Crystal & Space group & Functional & Result & observed \\
\hline
TiZrBi2O7 & P4_1 & HSEsol & theoretical direct gap E_g^dir 3.98 eV; theoretical fundamental gap including spin–orbit effects 3.51 eV; mass per unit volume 7.55 g/cm3; energy relative to competing phases 45 meV per atom & - \\
ZnMg2P2 & P3m1 & r2SCANh & theoretical direct gap E_g^dir 2.38 eV; mass per unit volume 3.20 g/cm3; energy relative to competing phases 16 meV per atom & - \\
GaScCaO4 & Pnma & HSE06 & theoretical direct gap E_g^dir 5.45 eV; mass per unit volume 4.73 g/cm3; energy relative to competing phases 40 meV per atom & - \\
trifluorophosphine & Pa-3 & HSE06+D3 & theoretical direct gap E_g^dir 7.36 eV; mass per unit volume 2.05 g/cm3; energy relative to competing phases 30 meV per atom & - \\
MoYBaKO6 & F-43m & HSE06 & theoretical direct gap E_g^dir 3.21 eV & - \\
MgCo2MnO6 & R3 & r2SCAN+U & theoretical direct gap E_g^dir 1.92 eV & - \\
Be8EuAs2P4 & Immm & HSE06 & theoretical direct gap E_g^dir 0.21 eV & - \\
alpha-magnesium dihydride & - & HSE06 & theoretical direct gap E_g^dir 5.78 eV; mass per unit volume 1.45 g/cm3; energy relative to competing phases -219 meV per atom & density = 1.42 g/cm³ (β, rutile, from unit cell) \\
CdHg5S6 & Cm & HSE06 & theoretical direct gap E_g^dir 0.63 eV; mass per unit volume 6.99 g/cm3; energy relative to competing phases 1 meV per atom & - \\
AlGa2As3 & Cmc2_1 & HSEsol & theoretical direct gap E_g^dir 1.77 eV; theoretical fundamental gap including spin–orbit effects 1.65 eV; mass per unit volume 4.84 g/cm3; energy relative to competing phases 12 meV per atom & - \\
Cs2N4O3 & P2_1 & HSE06 & theoretical direct gap E_g^dir 3.85 eV; theoretical fundamental gap including spin–orbit effects 3.75 eV & - \\
ordered Cd0.5Zn0.5Sb1.5As0.5 & P4_1 & HSE06 & theoretical direct gap E_g^dir 0.98 eV & - \\